crystal & space group & case & theory & remark & result \\
\hline
SrB2S4 & P21/c & F on S's site, site 4e at 0.27 0.01 0.86 & r2SCAN with HSE06 band edges & - & transition level above valence band (+1/-1) 2.02 eV; transition level below conduction band (+1/-1) 1.80 eV \\
Sn$_2$OCN$_2$ & Pccn & nitrogen-on-oxygen antisite (NO) & HSE06 & further charges may be stable & transition level above valence band (0/-1) 0.01 eV; transition level below conduction band (0/-1) 1.98 eV \\